Simulation summary

1. Hf₃Pd₄In (space group P4/mmm): r2SCAN meta-GGA modulus of rigidity (G) 30.4 GPa, E 85.4 GPa, Poisson coefficient 0.40, mass density 12.4 g/cm³, bulk modulus 149 GPa, universal elastic anisotropy (AU) 2.0
2. Co₂CuGe₂ (space group Pmma): r2SCAN meta-GGA modulus of rigidity (G) 91.5 GPa, E 234 GPa, Poisson coefficient 0.28, mass density 8.62 g/cm³, bulk modulus 175 GPa, universal elastic anisotropy (AU) 0.10